With HSE06+D3, we obtain for HfS2BrCl (P1) a highest zone-centre vibration of the computed cell of 572.3 cm⁻¹ and an energy of mixing from HfS2Br2 and HfS2Cl2 in the P-1 structure of 4.224 meV/atom.

Calculations on NaSnH (Ama2) with DFT (PBEsol) yield a density of 3.753 g/cm³, a mean distance to the nearest neighbour of 2.036 Å, a lattice constant a of 4.527 Å, a lattice constant b of 11.56 Å, a lattice constant c of 4.825 Å and a mean distance from the Na site to its 2 nearest neighbours of 2.433 Å.